DFT results

## PtMnO3 (space group R-3)
DFT-PBEsol results
largest single-site spin moment (m_max): 4.174 μ_B